compound & space group & system & method & remark & result \\
\hline
a-HfO$_{2}$ with OH coverage of 6.7 nm⁻² & - & C atom (in CHF2; bonded to H and 2 F, and to O of the surface) of reacted CF2 (turned into CHF2 (with H from the slab, on Hf and O)), surface coverage 0.84 nm⁻² & PBEsol ΔSCF on r2SCAN+rVV10 geometries & its lab check passed, but had no case like this; one small patch, and a learned potential made the glass; other products may be lower & binding energy E$_{b}$ of the carbon 1s level with respect to the vacuum level of the surface without adsorbates (calibrated to one measured line) 294.81 eV \\
WC & P-6m2 & WC-type structure, in shear on (11-22) along [-1-123], other stresses relaxed & DFT (r2SCAN) & this method missed its lab check & ideal shear strength (first maximum of the true stress) 78.0 GPa; normalized ideal shear strength τ$_{max}$/G 0.235 \\